DFT results

SOGGA predicts that Ir2LaGe2 (P4/nmm) has a DOS within ~0.4 eV of EF of 0.549 states/eV per atom.

PBEsol predicts that Ti2CrCo (P4/mmm) has a DOS within ~0.4 eV of EF of 0.967 states/eV per atom.

r2SCAN+rVV10 predicts that a neutral Fe vacancy (site 1 of 4) in WMo3Fe8 (P3m1) (36-atom cell) has a DOS within ~0.4 eV of EF of 0.790 states/eV per atom, a spin polarization around the Fermi energy of -2.25 %, a net magnetic moment of the simulation cell (spin only) of 60.44 μ_B and a maximum local spin moment of 2.865 μ_B.

PBEsol gives neutral V(Sr) in InPtMg2Sr (I4mm) (25-atom cell) a DOS within ~0.4 eV of EF of 0.468 states/eV per atom.

PBEsol gives a neutral Te vacancy (site 2 of 2) in La8SnBi3Te4 (R-3m) (32-atom cell) a DOS within ~0.4 eV of EF of 0.529 states/eV per atom.

HSE06 gives neutral C(i) in AuMgBa (P-6m2) (24-atom cell) a DOS within ~0.4 eV of EF of 0.538 states/eV per atom.

HISS predicts that Au2NiFe (P4mm) has a DOS within ~0.4 eV of EF of 0.289 states/eV per atom, a spin polarization around the Fermi energy of -24.38 % and a maximum local spin moment of 3.516 μ_B.

OFR2 predicts that neutral V(S) (site 1 of 3) in SnTaS3Se (P3m1) (24-atom cell) has a DOS within ~0.4 eV of EF of 0.252 states/eV per atom.

SG4 gives Ir2Si (Fm-3m) a DOS within ~0.4 eV of EF of 0.799 states/eV per atom.

r2SCAN gives neutral Rh(Pd) in Pd3Rh (Pm-3m) (32-atom cell) a DOS within ~0.4 eV of EF of 1.596 states/eV per atom.

LDA predicts that neutral Ir(Al) in Al2CuNiIr2Zr2 (P-4m2) (32-atom cell) has a DOS within ~0.4 eV of EF of 0.586 states/eV per atom.

PBEsol gives Nb2Al2C3 (C2/m) a DOS within ~0.4 eV of EF of 0.372 states/eV per atom, a G_Hill of 90.01 GPa, a VRH-averaged elastic modulus E of 233.5 GPa, a frequency of the highest optical mode at Γ in the computed cell of 698.4 1/cm, a Voigt-Reuss-Hill Poisson ratio ν_VRH of 0.297 and a polycrystalline longitudinal sound velocity of 7.418 km s⁻¹.